With r2SCAN, we obtain for LaNi2P2 (space group No. 139) a crystallographic density D_x of 6.60 g/cm3, a formation energy ΔE_cp relative to the most competing phases of 14 meV per atom, an atomisation energy per atom of 5.06 eV atom⁻¹ and a Fermi-level density of states of 0.61 per eV per atom. Calculations on SmZn (space group Pm-3m) with r2SCAN yield a crystallographic density D_x of 7.56 g/cm3, a formation energy ΔE_cp relative to the most competing phases of -16 meV per atom and a Fermi-level density of states of 1.10 per eV per atom. With r2SCAN, we obtain for ZrV2Se4 (space group No. 12) a crystallographic density D_x of 5.62 g/cm3, a formation energy ΔE_cp relative to the most competing phases of 43 meV per atom and an atomisation energy per atom of 4.83 eV atom⁻¹. With r2SCAN+rVV10, we obtain for AgMgGaTe3 (space group No. 8) a crystallographic density D_x of 5.17 g/cm3, a formation energy ΔE_cp relative to the most competing phases of 31 meV per atom and an atomisation energy per atom of 3.10 eV atom⁻¹.